First-principles data

LAK on r²SCAN geometries run on amorphous InGaZnO_x (In/Ga/Zn molar ratio 3/2/1), O atom (bonded to 1 In, 1 Ga and 1 Zn; 3.78 Å from the defect) at an O vacancy (charge 0; the missing O was bonded to 1 In, 1 Ga and 1 Zn; nearest metals Zn at 2.1 Å, In at 2.3 Å, Ga at 2.5 Å, Ga at 2.6 Å and Zn at 3.2 Å) (remark: such values missed their lab check; a learned potential made the glass) finished: oxygen-17 quadrupolar coupling C_Q = 4.74 MHz